Calculated properties

HSE06 on r2SCAN geometries gives an In atom (bonded to 6 O; 3.77 Å from the defect) at an O vacancy (charge 0; the missing O was bonded to 1 In, 1 Ga and 2 Zn; nearest metals In at 1.7 Å, Ga at 1.7 Å, Zn at 2.4 Å, Zn at 2.8 Å and In at 3.6 Å) in am-InGaZnO4 (remark: such values missed their lab check, which had only other elements; a learned potential made the glass) a ¹¹⁵In NQCC (C_Q) of -187 MHz.